monoclinic Ag1 Ba1 La1 O3 (P21/m) | r²SCAN shifted to the HSE06 gap | n(589 nm, E ⊥ ab): 2.03 | refractive index along the b axis at 589 nm: 2.09 | refractive index n along [100] at λ = 589 nm: 2.10
monoclinic Ag5 Al3 (C2/m) | r2SCAN | average volume per atom: 16.5 Å³ per atom
orthorhombic La1 Ni10 Zr1 (Pmmm) | r2SCAN | average net Bader charge per La atom: 1.43 e | average net Bader charge per Zr atom: 1.77 e | average net Bader charge per Ni atom: -0.32 e
tetragonal Pd5 Si1 Y1 (P4/mmm) | r2SCAN | EFG Vzz (Y): -2.15 ×10²¹ V/m² | ηQ(Y): 0.00 | EFG Vzz (Si): 0.12 ×10²¹ V/m² | ηQ(Si): 0.00
tetragonal Nb1 Pd2 V1 (P4/mmm) | r2SCAN | formation energy: -0.24 eV/atom
trigonal Ba1 Ge1 In1 (P3m1) | r2SCAN | wavelength at the reflectance minimum: 520 nm | reflectivity at the dip wavelength: 38 %
tetragonal La2 Mg1 Rh4 Si3 (P-4m2) | r2SCAN | unscreened intraband plasma energy: 3.70 eV | smallest eigenvalue of the unscreened plasma frequency tensor: 3.01 eV | energy of the lowest plasmon mode: 15.01 eV | solar absorptance at zero transmittance: 44 % | T_lum (film thickness 10 nm): 28 % | bandwidth of hyperbolic dispersion: 0.00 eV
monoclinic Am1 Bi1 Fe1 Mn1 O6 (P21) | r²SCAN+U | magnetic moment: 0.10 Bohr magnetons per atom
tetragonal Mn4 Nb1 P2 (P42/mnm) | r2SCAN | σ_abs/V for a small spherical nanoparticle in water at λ = 400–700 nm: 12 μm²/μm³ | σ_abs/V for a small spherical nanoparticle in water at λ = 700–1350 nm: 4.3 μm²/μm³
monoclinic Se1 Sr4 Te3 (P2/c) | r²SCAN+rVV10 | EFG Vzz (Se): -0.87 ×10²¹ V/m² | ηQ(Se): 0.65
Na2O2·8H2O (C2/c) | r²SCAN+rVV10 | band-gap shift per unit pressure: 196 meV/GPa | calculated band gap volume deformation potential: -5.66 eV | calculated V(∂Eg^dir/∂V): -5.71 eV | hydrostatic bulk modulus: 28.8 GPa
rhombohedral La2 P1 Pd6 (R-3m) | r2SCAN | average interband ε₂ between 800 and 2500 nm: 24